- amorphous hydrogenated silicon carbonitride (a-SiCN:H) containing 39 at.% hydrogen (Si36N22C28H54 model), reaction Si-CH3 + HBr → Si-Br + CH4 of one molecule with one Si-CH3 bond, at a typical Si–C linkage of 1.86 Å, target Si bonded to 2 N and 2 C, leaving C to 3 H and 1 Si, with Si–C–X angles of 110°, 110° and 113°: r2SCAN+rVV10 (remark: this method missed its lab check on reaction energies; the glass is a bond-switching model) free energy change of the reaction at 25 °C with the by-product evolved as gas and every gaseous species at 1 bar -1.15 eV, free energy change of the reaction at 400 °C with the by-product evolved as gas and every gaseous species at 1 bar -1.11 eV, free energy change of the reaction at 900 °C with the by-product evolved as gas and every gaseous species at 1 bar -1.02 eV